r²SCAN predicts that CoNi3Pt2 intermetallic in P-3m1 has a mass per unit volume of 13.75 g/cm³, an energy above the convex hull of competing phases of 96 meV/atom, a cohesive energy of 5.02 eV/atom and an electronic DOS g(EF) of 0.84 per eV per atom.

r²SCAN predicts that Cs5F26O4SbTe4 in P1 has a mass per unit volume of 4.22 g/cm³, an energy above the convex hull of competing phases of 1 meV/atom and a cohesive energy of 3.61 eV/atom.